DFT results

Formula  Space group  Case  Functional  Result  measured
trigonal WHfCrN3  P3m1, #156  -  r²SCAN  softest optical mode frequency at q = 0 (negative if unstable) 106.4 1/cm  -
orthorhombic Ta2AlLuO8  Cmmm, #65  -  MACE-MPA-0 (machine-learned potential)  softest optical mode frequency at q = 0 (negative if unstable) -32.93 1/cm  -
orthorhombic AgLaSrSe3  Cmcm, #63  -  PBEsol  softest optical mode frequency at q = 0 (negative if unstable) 37.31 1/cm; ε_∞ (isotropic average) 7.524; directionally averaged long-wavelength refractive index 2.743  -
tetragonal CoSrSi  P4/nmm, #129  -  MACE-MPA-0 (machine-learned potential)  softest optical mode frequency at q = 0 (negative if unstable) 84.41 1/cm  -
rhombohedral CuF3  R-3c, #167  -  WC  softest optical mode frequency at q = 0 (negative if unstable) 146.1 1/cm  -
hexagonal Al3Mo4  P6/mmm, #191  -  PET-MAD-S 1.6 (machine-learned potential)  softest optical mode frequency at q = 0 (negative if unstable) 155.7 1/cm  -
CdZn4SeTe4  R3m  +2.4% biaxial strain in the (10-10) plane  PBEsol  softest optical mode frequency at q = 0 (negative if unstable) 26.46 1/cm  -
hexagonal InNi6Sb  P-6m2, #187  -  SevenNet-l3i5 (machine-learned potential)  softest optical mode frequency at q = 0 (negative if unstable) 82.06 1/cm  -
cubic GaAgCsFrCl6  F-43m, #216  constrained to the FrCsAgInCl6 lattice  PBEsol  softest optical mode frequency at q = 0 (negative if unstable) 34.41 1/cm; birefringence (n_e − n_o) 0.000  -
delta-Ga2O3  -  -  r2SCAN+D3(BJ)  softest optical mode frequency at q = 0 (negative if unstable) 146.2 1/cm; ε_∞ (isotropic average) 3.901; directionally averaged long-wavelength refractive index 1.975; birefringence (n_e − n_o) 0.000  Ga2O3 (C2/m): refractive index = 1.93; Ga2O3 (β, C2/m): electronic permittivity = 3.57
trigonal Au2Pt2Mo  P-3m1, #164  +2% strain applied along the [1-100] axis  PBEsol  softest optical mode frequency at q = 0 (negative if unstable) 32.48 1/cm  -
LiZrIrPb  F-43m  -  PBEsol  softest optical mode frequency at q = 0 (negative if unstable) 134.7 1/cm; ε_∞ (isotropic average) 18.96; directionally averaged long-wavelength refractive index 4.354; birefringence (n_e − n_o) 0.000  -
trigonal Zn2Pt2LaCa  P-3m1, #164  constrained to the SrLaPt2Zn2 lattice  r²SCAN  softest optical mode frequency at q = 0 (negative if unstable) 48.20 1/cm  -
tetragonal Ag4SSe  P4mm, #99  -  MACE-MPA-0 (machine-learned potential)  softest optical mode frequency at q = 0 (negative if unstable) 23.82 1/cm  -
orthorhombic ZnGeO3  Amm2, #38  -  PBEsol  softest optical mode frequency at q = 0 (negative if unstable) 43.50 1/cm  -
4H-SiC  -  shear strain of +3% between the [0001] and [1-100] directions  LDA  softest optical mode frequency at q = 0 (negative if unstable) 190.4 1/cm  -
tetragonal LaZn3Ca2  P4/mmm, #123  -  PBEsol  softest optical mode frequency at q = 0 (negative if unstable) 70.52 1/cm  -
rhombohedral Bi2Na3Rb2Cs  R-3m, #166  -  HSE06  softest optical mode frequency at q = 0 (negative if unstable) 11.59 1/cm  -
tetragonal Ru3Zr2Hf  P4/mmm, #123  -3% strain applied along the [001] axis  PBEsol  softest optical mode frequency at q = 0 (negative if unstable) 79.31 1/cm  -
Y2Se3  C2/m  +1.5% biaxial strain in the (001) plane  r²SCAN  softest optical mode frequency at q = 0 (negative if unstable) 74.56 1/cm  -
rhombohedral ZnNiPdLa  R3m, #160  -  HSE12s  softest optical mode frequency at q = 0 (negative if unstable) 79.68 1/cm  -
Hf4CoPd  P4/mmm  -  MACE-MPA-0 (machine-learned potential)  softest optical mode frequency at q = 0 (negative if unstable) 51.58 1/cm  -
CaZnAg4  F-43m  -  PBEsol  softest optical mode frequency at q = 0 (negative if unstable) 30.00 1/cm  -
trigonal BiCaAsO6  P312, #149  -  r²SCAN  softest optical mode frequency at q = 0 (negative if unstable) 106.5 1/cm; ε_∞ (isotropic average) 3.954; directionally averaged long-wavelength refractive index 1.988; birefringence (n_e − n_o) -0.320  -
monoclinic Zn7S2Se2Te3  C2/m, #12  constrained to the Sn7S2Se2Te3 lattice  MACE-MPA-0 (machine-learned potential)  softest optical mode frequency at q = 0 (negative if unstable) -82.99 1/cm  -
rhombohedral Al2In3AsSb4  R3m, #160  (10-10)-plane biaxial strain: +2%  SevenNet-0 (machine-learned potential)  softest optical mode frequency at q = 0 (negative if unstable) 25.13 1/cm  -
orthorhombic GaMg2Si  Amm2, #38  -2.25% strain applied along the [100] axis  HSE06  softest optical mode frequency at q = 0 (negative if unstable) 126.7 1/cm  -
cubic LuMg3  Fm-3m, #225  -  LDA+U  softest optical mode frequency at q = 0 (negative if unstable) 159.8 1/cm  -
orthorhombic CoB  Pnma, #62  (001) plane strained biaxially by +1.6%, remaining dimensions unchanged  HISS  softest optical mode frequency at q = 0 (negative if unstable) 172.4 1/cm  -
orthorhombic Mo3Ti5  Pmm2, #25  -  PBEsol  softest optical mode frequency at q = 0 (negative if unstable) 97.27 1/cm  -
MgPt2In  I4/mmm  +3% biaxial strain in the (001) plane, other dimensions held  HSE06  softest optical mode frequency at q = 0 (negative if unstable) 58.06 1/cm  -
trigonal Cd6SSe4Te  P3m1, #156  -  PBEsol  softest optical mode frequency at q = 0 (negative if unstable) 19.79 1/cm; lattice thermal conductivity (κ_xx + κ_yy + κ_zz)/3 at room temperature 3.865 W m⁻¹ K⁻¹; phonon thermal conductivity κ_ph in the plane normal to c at room temperature 4.085 W m⁻¹ K⁻¹; Tr(κ_L)/3 at room temperature with zero isotopic mass variance 3.924 W m⁻¹ K⁻¹  -